Computed values

compound  symmetry  method  calculated Eg^dir − Eg (TASK) [eV]
W(PO4)N  P4mm  TASK  0.00
CsSrBr3  Pnma  TASK  0.03
lithium niobate-type ZnGeO3  -  TASK  0.00
osarsite (OsAsS)  P21/c  TASK  0.32